{"formula": "amorphous Ga-Zn oxide (Ga:Zn = 1:1)", "case": "Zn atom (bonded to 4 O; 3.64 Å from the defect) at an O vacancy holding two H (charge +2; as one H on metal and a hydroxyl; the missing O was bonded to 2 Ga and 1 Zn; nearest metals Ga at 1.7 Å, Ga at 2.1 Å, Zn at 2.2 Å, Zn at 3.3 Å and Zn at 3.5 Å)", "xc": "LAK on r2SCAN geometries", "remark": "such values missed their lab check; a learned potential made the glass", "⁶⁷Zn NQCC (C_Q) [MHz]": 22.9}
{"formula": "gas-phase electron-impact dissociative ionization SnI2 + e⁻ → I⁺ + SnI + 2e⁻", "xc": "r2SCAN-D4//ωB97X-D3(BJ)", "remark": "not checked against measurements", "E_th (thermochemical, 0 K) [eV]": 13.05}
{"formula": "4H-SiC", "sg": "P63mc", "case": "F incorporated on the C sublattice, on the hexagonal site of C, net spin 1 μB at charge 0 and 0 μB at charge -1, in a metastable form at charge 0", "xc": "HISS", "remark": "such values missed their lab check", "full width at half maximum of the emission band at 0 K for hole capture at charge -1 [eV]": 0.51}
{"formula": "bare Cu(111) vs. hydroxylated monoclinic ZrO2(-111) (4.5 bridging OH nm⁻²)", "case": "initial uptake of HfCl4 after the inhibitor pyridine (100 Pa; a layer with a one-molecule gap in each cell wherever it stays), precursor at 10 Pa", "xc": "transition-state theory on rev-vdW-DF2//r2SCAN+rVV10 (no better than guessing on published processes)", "remark": "this method missed its lab check on sticking probabilities; first steps on ideal surfaces, not a film's selectivity; the limits are for a further step that takes 1 s or no time; this approach missed its lab check on selectivity; uptake on Cu(111) is rough; uptake on ZrO2 may be too high", "minimum log10 ratio of the uptake rate on Cu(111) to that on ZrO2 at 150 °C": -8.8, "minimum log10 ratio of the uptake rate on Cu(111) to that on ZrO2 at 250 °C": -10.2, "minimum log10 ratio of the uptake rate on Cu(111) to that on ZrO2 at 350 °C": -11.1, "upper limit of log10 of the uptake rate on Cu(111) over that on ZrO2 at 150 °C": 0.0, "upper limit of log10 of the uptake rate on Cu(111) over that on ZrO2 at 250 °C": 0.0, "upper limit of log10 of the uptake rate on Cu(111) over that on ZrO2 at 350 °C": -0.1}
{"formula": "yttrium- and molybdenum-doped TiO2 anatase (2 Y and 1 Mo in place of titanium in 8 formula units)", "case": "lowest arrangement found, stress-free, space group P1, the ideal anatase cell's axes a ≤ b", "xc": "GGA-PBEsol", "remark": "not checked against measurements; the anatase cell is partly reconstructed; the cell is polar, so this may be a frozen ferroelectric's response; includes local shifts around the defects", "ionic polarization P_ion (nominal charges) [μC/cm²]": 12.5}
{"formula": "amorphous InGaZnO4 quenched at 3 K/ps", "case": "12 non-hydroxyl O atoms (those within 4 Å of the defect) at interstitial H (charge +1; as a hydroxyl; nearest metals In at 2.5 Å, In at 2.7 Å, In at 2.7 Å, Zn at 2.7 Å and Ga at 2.7 Å)", "xc": "r2SCAN meta-GGA", "remark": "not checked against measurements; a learned potential made the glass; without the cell's charged background, about 0.2 eV higher per unit of positive charge", "mean initial-state chemical shift in O 1s binding energy with respect to the same sites in the defect-free host [eV]": 0.18}
{"formula": "Mo3Al", "sg": "Pm-3n", "case": "interstitial F, most stable site, F taken from HF with release of H2", "xc": "RPBE on rescaled r2SCAN geometries", "remark": "not checked against measurements", "energy of solution ΔE_sol (ZPE not included) [eV]": 4.30, "E_sol incl. r2SCAN ZPE [eV]": 4.28}
{"formula": "wurtzite AlN with 25% Mg and 12.5% V on the cation sublattice", "case": "stress-free, one quasi-random Al30Mg12V6N48 cell, single domain", "xc": "r2SCAN+rVV10", "remark": "this method missed its lab check; the gap is narrow, which makes responses unsure", "piezoelectric strain coefficient d33 [pm/V]": 10.3, "piezoelectric strain coefficient d31 [pm/V]": -3.8, "piezoelectric strain coefficient d15 [pm/V]": -2.2, "effective piezoelectric coefficient d33,f of a clamped film along c [pm/V]": 6.88}
{"formula": "the reaction CpH* → (Cp)* + H* on Rh(111) precovered with 7.9 CO per nm²", "case": "1.01 nm² cell", "xc": "harmonic transition-state theory on rev-vdW-DF2", "remark": "this method missed its lab check on clean surfaces' barriers", "log10 of the forward rate constant in s⁻¹ at 200 °C": 11.7, "log10 of the forward rate constant in s⁻¹ at 300 °C": 12.0, "log10 of the forward rate constant in s⁻¹ at 400 °C": 12.2, "log10 of the reverse rate constant in s⁻¹ at 300 °C, per site at unit coverages": 6.8}
{"formula": "the gas-phase dissociation SnH3(OMe)⁻ → SnH2(OMe)⁻ + H", "xc": "ωB97M-V//ωB97X-D3(BJ)", "remark": "not checked against measurements; the ion is at best metastable", "dissociation energy D_0 [eV]": 0.93}
{"formula": "interstitial O near the interface of amorphous SiO2 on amorphous InGaZnO4", "case": "1.1 Å into the amorphous InGaZnO4 from interface 2, bonded to 3 In at charge +2, bonded to 1 Ga + 2 Zn at charge -2", "xc": "HISS", "remark": "one site in one model; a metastable level in HSE06; the glass itself may hold the carrier; the defect moves or rebonds away from this site; the same calculation in HSE06 missed its lab check", "trap energy E_T − E_V for the 0/-1 transition, with respect to the a-InGaZnO4 valence band [eV]": 2.59}
{"formula": "bare Ru(0001) slab", "case": "reaction CoCp(CO)2 → C7H4CoO2* + H* (by C-H scission; CoCp(CO)2 = dicarbonyl(cyclopentadienyl)cobalt) at a full inhibitor layer of bis(dimethylamino)dimethylsilane (bound by SiMe2(NMe2)2 → SiC6H17N2* + ½ H2; 1.9 per nm²), 1.57 nm² cell, gas at 10 Pa", "xc": "transition-state theory on optB88-vdW//r2SCAN+rVV10", "remark": "not checked against measurements; an unconfirmed saddle; the inhibitors move aside, over an unknown barrier; with estimated vibrations", "log10[k(250 °C)/s⁻¹] for the adsorbed precursor state reacting": -1.7}
{"formula": "the reaction OCHC(O)O* + O* → OC(O)CO* + OH* on Cu(111)", "xc": "rev-vdW-DF2", "d_TS(C-H), breaking bond [Å]": 1.44, "r(H···O) of the newly forming bond in the transition structure [Å]": 1.18, "imaginary frequency of the transition state (magnitude, rigid slab) [cm-1]": 997, "net QTAIM charge on the adsorbate in the transition state [e]": -1.35, "ZPE correction to E_a,fwd [eV]": -0.18}
{"formula": "monoclinic HfO2", "sg": "P21/c", "case": "Sn on Hf's site next to a vacancy of O, on the O site with 3 Hf neighbours at a mean 2.08 Å, net spin 1 μB at charge -1 and 0 μB at charge -2", "xc": "DD-r2SCAN", "remark": "the host also self-traps holes; such values missed their lab check", "E_em^vert (h⁺ capture, initial q = -2) [eV]": 4.84, "Franck-Condon photoionization energy for hole release from charge -1 [eV]": 6.39}
{"formula": "SiCl2OC(CH3)(CHC(CH3)(O)) adsorbed on Ni/Si-terminated NiSi(010) (axes b < a < c)", "xc": "rev-vdW-DF2", "remark": "this method missed its lab check", "formation energy referenced to gas-phase CH4, H2O, SiH4, HCl and H2 [eV]": 0.37}
{"formula": "amorphous phase of In-Ga-Zn-O with 1:3:2 cation stoichiometry", "case": "Ga atom (bonded to 4 O; 3.64 Å from the defect) at interstitial H (charge -1; as H on metal; nearest metals Zn at 1.8 Å, In at 1.8 Å, Ga at 2.6 Å, Zn at 2.9 Å and Zn at 3.0 Å)", "xc": "HSE06 on r2SCAN geometries", "remark": "such values missed their lab check; a learned potential made the glass; usually not the lowest form at this charge", "⁷¹Ga quadrupole coupling C_Q (eQV_zz/h) [MHz]": 16.0}